First-principles data

| crystal | space group | case | functional | result |
|---|---|---|---|---|
| InGaSb | P6_3/mmc | - | GGA-PBEsol | density of states within about 0.4 eV of the Fermi energy 0.371 states/eV per atom; frequency of the highest optical mode at Γ in the computed cell 125.2 cm⁻¹ |
| ZrWN2 | P-6 | - | HISS | density of states within about 0.4 eV of the Fermi energy 0.128 states/eV per atom |
| TiVSi2C4 | Pm | - | GGA-PBEsol | density of states within about 0.4 eV of the Fermi energy 0.430 states/eV per atom; isotropic shear modulus μ (Hill approximation) 75.99 GPa; Hill Young's modulus EH 202.5 GPa; frequency of the highest optical mode at Γ in the computed cell 772.7 cm⁻¹; ΔE_mix vs. Pmm2 TiSi3C4 and Pmm2 TiV3C4 75.58 meV/atom; polycrystalline Poisson's ratio ν (Hill average) 0.333 |
| YbLu3Co8 | P-4m2 | - | HISS | density of states within about 0.4 eV of the Fermi energy 0.298 states/eV per atom; spin polarization near the Fermi level 3.25 %; max. atomic spin moment ms 1.846 μB |
| TaFeCoSi | F-43m | - | GGA-PBEsol | density of states within about 0.4 eV of the Fermi energy 0.402 states/eV per atom; spin polarization near the Fermi level 39.79 %; frequency of the highest optical mode at Γ in the computed cell 320.9 cm⁻¹; max. atomic spin moment ms 1.085 μB |
| ScPdAg | Fmm2 | - | HSE | density of states within about 0.4 eV of the Fermi energy 0.452 states/eV per atom |
| Sc2HfN2 | Immm | - | HSE | density of states within about 0.4 eV of the Fermi energy 0.375 states/eV per atom; frequency of the highest optical mode at Γ in the computed cell 551.3 cm⁻¹ |
| CaCdSi | P4/nmm | - | HSE | density of states within about 0.4 eV of the Fermi energy 0.144 states/eV per atom |
| HfZr5C3N3 | P3m1 | - | r²SCAN | density of states within about 0.4 eV of the Fermi energy 0.237 states/eV per atom |
| Co2RhNi3Mg6 | Immm | - | GGA-PBEsol | density of states within about 0.4 eV of the Fermi energy 0.915 states/eV per atom; isotropic shear modulus μ (Hill approximation) 57.12 GPa; Hill Young's modulus EH 145.3 GPa; polycrystalline Poisson's ratio ν (Hill average) 0.272; polycrystalline longitudinal sound velocity 5.753 km/s; polycrystalline transverse sound velocity 3.222 km/s |
| MnIrBr6 | R-3 | - | GGA-PBEsol | density of states within about 0.4 eV of the Fermi energy 0.570 states/eV per atom; frequency of the highest optical mode at Γ in the computed cell 212.5 cm⁻¹; max. atomic spin moment ms 3.898 μB |
| ScMnPb | P63/mmc | - | GGA-PBEsol | density of states within about 0.4 eV of the Fermi energy 0.876 states/eV per atom; spin polarization near the Fermi level -48.10 %; isotropic shear modulus μ (Hill approximation) 43.05 GPa; Hill Young's modulus EH 110.0 GPa; C11 158.2 GPa; C12 92.39 GPa |
| Ti8CN | Fm-3m | - | BLYP | density of states within about 0.4 eV of the Fermi energy 1.241 states/eV per atom |
| Sc3Ir3Rh3AlGa2 | Imm2 | - | HSE | density of states within about 0.4 eV of the Fermi energy 0.131 states/eV per atom; ΔE_mix vs. F-43m ScIrRhGa and F-43m ScIrRhAl -0.964 meV/atom |
| Hf2CuAg | Cmm2 | - | LDA | density of states within about 0.4 eV of the Fermi energy 0.520 states/eV per atom |
| Mn2Al3 | I4/mmm | - | AM05 | density of states within about 0.4 eV of the Fermi energy 0.807 states/eV per atom; spin polarization near the Fermi level -66.64 %; max. atomic spin moment ms 1.397 μB |
| Pd5PtAg2 | Immm | - | r²SCAN | density of states within about 0.4 eV of the Fermi energy 0.969 states/eV per atom; frequency of the highest optical mode at Γ in the computed cell 221.8 cm⁻¹; ΔE_mix vs. Cmmm Pd3Ag and Cmmm Pt3Ag -17.43 meV/atom |
| GeSi | I4/mmm | - | GGA-PBEsol | density of states within about 0.4 eV of the Fermi energy 0.460 states/eV per atom; direction-averaged ωp 11.57 eV; unscreened plasma energy in the basal plane 11.56 eV; Drude plasma energy ħω_p along the c axis 11.58 eV; orientation-averaged ρλ product 5.382 10⁻¹⁶ Ω m²; (ρλ)_ab 5.368 10⁻¹⁶ Ω m² |
| Y5AlSb6 | R3 | - | optB88-vdW | density of states within about 0.4 eV of the Fermi energy 0.235 states/eV per atom |
| Ca6Mg3Ag2Au | Cmmm | - | GGA-PBEsol | density of states within about 0.4 eV of the Fermi energy 0.746 states/eV per atom; frequency of the highest optical mode at Γ in the computed cell 196.8 cm⁻¹; ΔE_mix vs. P4/mmm Ca2MgAu and P4/mmm Ca2MgAg -0.849 meV/atom |
| SrCa3Mg6Ga2 | R3m | - | r²SCAN | density of states within about 0.4 eV of the Fermi energy 0.580 states/eV per atom |
| In2Al5As6Bi | R3m | - | r²SCAN | density of states within about 0.4 eV of the Fermi energy 0.105 states/eV per atom |
| TaVCu6Zn4 | I4/mmm | +3.6% shear strain between [110] and [001] | GGA-PBEsol | density of states within about 0.4 eV of the Fermi energy 0.488 states/eV per atom; elastic strain energy 5.114 meV/atom; tangential stress 3.600 GPa |
| Ti3RuAl2 | P4/mmm | - | GGA-PBEsol | density of states within about 0.4 eV of the Fermi energy 0.947 states/eV per atom; frequency of the highest optical mode at Γ in the computed cell 341.6 cm⁻¹ |